Simulation summary

Calculations on Te on Si's site next to a vacancy of Si in diamond cubic Si (space group Fd-3m) (charge -1, spin 1/2, about Cs symmetry, nucleus: Si with 4 Si at 2.36 Å, 4.0 Å from the atom with the most spin, mean of 2 alike) with HSE (remark: the isotropic part lacks core polarization) yield an isotropic ²⁹Si hyperfine coupling a of -11.1 MHz and an axial ²⁹Si hyperfine coupling b (A∥ = a + 2b) of -1.91 MHz.